DFT results

LAK on r²SCAN geometries gives an In atom (bonded to 6 O; 3.32 Å from the defect) at interstitial H (charge +1; as a hydroxyl; nearest metals Ga at 2.4 Å, In at 2.5 Å, Ga at 2.5 Å, In at 2.6 Å and In at 3.3 Å) in a-InGaO (In:Ga = 3:1) (remark: such values missed their lab check, which had only other elements; a learned potential made the glass; the sign means little, as η is near 1) a ¹¹⁵In nuclear quadrupole coupling constant (C_Q) of 139 MHz.

r²SCAN-D4//ωB97X-D3(BJ) gives the gas-phase EI fragmentation MgF2 + e⁻ → [MgF]⁺ + F + 2e⁻ (remark: not checked against measurements) a thermochemical onset at 0 K of 13.75 eV.